DFT results

Within r2SCAN+U, CaZn2MnF8 [I-4] is found to have a mean spins with what they induce (Mn) of 5 μB.
Within r²SCAN, NaTcF6 [R-3] is found to have a mean spins with what they induce (Tc) of 2 μB.
Within r²SCAN, YFeRhGe$_{2}$ [I$\bar{4}$m2] is found to have a mean spins with what they induce (Fe) of 3.19 μB.
PtAuF6 [P-1] was studied in r²SCAN, where its mean spins with what they induce (Au) equals 1 μB.